formula; system; method; remark; barrier to permeation (highest point of the easiest path through the glass, relative to the free gas, median over 5 cells) [eV]
standard-density a-SiO₂ network prepared by the bond-switch technique; one triplet O2 molecule; r²SCAN on r²SCAN+rVV10 geometries; "the same calculation in r2SCAN+rVV10 missed its lab check on average over such films; the glass is a bond-switching model; the search can miss sites where the gas takes an electron or reacts"; 0.66